First-principles data

HSE gives a Si dangling bond (backed by three Si, a centre of the Pb family) with added CH3 near the interface of SiO$_2$/Si(001) interface (model 3) (0.9 Å deep in Si, measured from interface 1) (remark: one site in one model; the site was built around H, so may be tight; a lower structure may be missing; its depth differs with its charge; not checked against measurements) a free-radical CH$_3$ binding energy (positive for binding), total charge 0 unchanged of 2.94 eV, a binding energy relative to the gas-phase CH$_3$ radical (positive when bound), Fermi energy at the VBM of Si of 2.94 eV, a passivation energy relative to a free CH$_3$ radical (positive for binding), mid-gap Fermi level in Si of 2.94 eV and a binding energy (positive if bound) relative to a free CH$_3$ radical, Fermi level at the CBM of Si of 2.66 eV.
HISS gives a Ga dangling bond (backed by three N) with added CH3 near the interface of Si3N4 on the polar faces of GaN (0.6 Å into the GaN from interface 1, the Ga face, (0001), of GaN against Si3N4) (remark: one site in one model; the defect moves or rebonds away from this site; the site was built around H, so may be tight; a lower structure may be missing; its depth differs with its charge; not checked against measurements) a binding energy (positive if bound) relative to a free CH$_3$ radical, Fermi level at the CBM of GaN of 0.33 eV.